Computed values

Compound	Space group	Case	Method	Remark	EA [eV]
cubic BaF2	Fm-3m	(110) surface, 6.5 Å film	r2SCAN	-	0.37
AlSiO₃	-	(10-10) thin film, about 8 Å thick (on the ordered crystal's own axes), with S for the outermost O	HSE06	-	2.26
InGa3N3As	Cm	(010) surface, 3.5 Å film	HSE06	-	3.04
tantalum dioxide(0 1 0) surface	No. 14	9.6 Å film	optB88-vdW	-	4.17
ScCuOS(1 0 1) surface	No. 129	16.5 Å film	r2SCAN	-	2.93
CoOsF6	R-3	(11-20) surface, 10.4 Å film	PBEsol	-	6.67
Cu2InAlSe4	I-42m	(100) surface, 14.2 Å film	HSE12	-	3.88
SrCa₄S₅(1 0 0) surface	No. 12	5.8 Å film	r2SCAN	-	3.01
pyrite-type SiN₂(0 0 1) surface	-	4.4 Å film	HSE06	-	2.08
Sn₅SSe₄(1 0 0) surface	No. 12	6.0 Å film	HSE06	-	4.04
CaSb₂F₁₂	-	neutral point defect V_F (site 1 of 6) in a sheet, 30-atom cell	LDA	doubtful	7.64
lanthanum lutetium oxide(11-20) surface	No. 156	7.5 Å film	r2SCAN	-	1.04
Ga₃N₂P(1 1 0) surface	No. 36	10.2 Å film	r2SCAN+D4	-	3.88
In₆Ga₂TeSe₇	-	two-dimensional crystal	HSE06	doubtful	3.99
Pb₂SSe(1 1 0) surface	No. 141	10.6 Å film	r2SCAN	-	4.23
hafnium monosulfide(1 0 0) surface	No. 109	11.8 Å film	HSEsol	-	4.03